DFT results

Task: estimate the r2SCAN+rVV10 result for C24H42Br2N2S2Si2 (space group P-1).
Answer: heat of formation -0.11 eV/atom

Task: estimate the r2SCAN meta-GGA result for Ga2Pt2YZn (space group P-3m1).
Answer: heat of formation -0.87 eV/atom

Task: estimate the r2SCAN meta-GGA result for Ag2Au5 (space group C2/c).
Answer: heat of formation -0.05 eV/atom

Q: What does r2SCAN+rVV10 give for Cl6NpRb2 (space group Fm-3m)?
A: The heat of formation is -2.33 eV/atom.

Q: What does r2SCAN meta-GGA give for La3PdPt2Sn3 (space group P-62m)?
A: The heat of formation is -1.11 eV/atom.

Q: What does r2SCAN meta-GGA give for CsPdCr2O8 (space group P-3)?
A: The heat of formation is -1.60 eV/atom.

Task: estimate the r2SCAN meta-GGA result for N9OSi5Y3 (space group Pbcm).
Answer: heat of formation -1.76 eV/atom

Task: estimate the r2SCAN meta-GGA result for HfPd8Sn2 (space group C2/m).
Answer: heat of formation -0.58 eV/atom

Task: estimate the r2SCAN+rVV10 result for CdH6I2N2 (space group C2/m).
Answer: heat of formation -0.53 eV/atom
As measured, CdH6I2N2 (phase not stated) has a formation enthalpy of -104 kcal/mol (298 K).

Task: estimate the r2SCAN+rVV10 result for SrY4Se5 (space group C2/m).
Answer: heat of formation -2.09 eV/atom

Task: estimate the r2SCAN meta-GGA result for Cu3DyS3 (space group R-3).
Answer: heat of formation -1.02 eV/atom

Task: estimate the r2SCAN+rVV10 result for AlP3N3HBr4Cl6 (space group P-1).
Answer: heat of formation -0.85 eV/atom

Q: What does r2SCAN+rVV10 give for C12H18F4O6 (space group P2_12_12)?
A: The heat of formation is -0.63 eV/atom.

Task: estimate the r2SCAN meta-GGA result for Ti4AsTe5 (space group C2/m).
Answer: heat of formation -0.83 eV/atom

Task: estimate the r2SCAN+rVV10 result for Sb3Se4 (space group C2/m).
Answer: heat of formation -0.18 eV/atom

Q: What does r2SCAN meta-GGA give for AgGa3Zn3 (space group P6_3/m)?
A: The heat of formation is 0.10 eV/atom.

Q: What does r2SCAN meta-GGA give for Sc2SiSe (space group P4/mmm)?
A: The heat of formation is -1.31 eV/atom.

Q: What does r2SCAN+rVV10 give for Ba2BrHO (space group P3m1)?
A: The heat of formation is -2.13 eV/atom.

Task: estimate the r2SCAN+rVV10 result for Sr2Sc2Bi2P (space group I4/mmm).
Answer: heat of formation -1.18 eV/atom

Q: What does r2SCAN+rVV10 give for Cs2MgTe2 (space group Ibam)?
A: The heat of formation is -1.29 eV/atom.

Task: estimate the r2SCAN+rVV10 result for C13H6S12 (space group P-1).
Answer: heat of formation 0.24 eV/atom

Task: estimate the r2SCAN meta-GGA result for dolomite-type B2BaO6Ti.
Answer: heat of formation -3.05 eV/atom

Task: estimate the r2SCAN meta-GGA result for LiHgRhF6 (space group P-31c).
Answer: heat of formation -2.06 eV/atom

Task: estimate the r2SCAN meta-GGA result for IrO6Rh2 (space group P4_2/mnm).
Answer: heat of formation -0.98 eV/atom